polar orthorhombic (Pca21) ZrO2 with Sn on 6.25% of the cation sites, stress-free, one quasi-random Zr30Sn2O64 cell, lowest unconstrained path found for polarization reversal in 32 formula units; HSE06 on r²SCAN+rVV10 geometries (remark: not checked against measurements; the saddle is unconfirmed); switching barrier 31.3 meV per formula unit
reaction Si(CH3)2(N(C(CH3)(NCH3))(CH3))* → Me-amd* + Si(CH3)2* on Ni(111), Me-amd: N,N'-dimethylacetamidinate; harmonic transition-state theory on optB88-vdW//rev-vdW-DF2 (remark: the same calculation in rev-vdW-DF2 missed its lab check on barriers); log10 of the forward rate constant in s⁻¹ (200 °C) 10.4; log10 of the forward rate constant in s⁻¹ (300 °C) 10.9; log10 of the forward rate constant in s⁻¹ (400 °C) 11.3; log10 of the backward rate constant in s⁻¹ (300 °C, per site at unit coverages) 9.6